First-principles data

tetragonal (P42/nmc) HfO2 with Si on 6.25% of the cation sites and Ti on 6.25% of the cation sites, stress-free, one quasi-random Hf28Si2Ti2O64 cell by r²SCAN+rVV10 (remark: the tetragonal cell is distorted, and is tetragonal only on average; the cell is held, and may deform if free) -> mean Born effective charge of Si 3.90 e, mean Born effective charge of Hf 5.26 e, mean Born effective charge of Ti 5.27 e, mean Born effective charge of O -2.59 e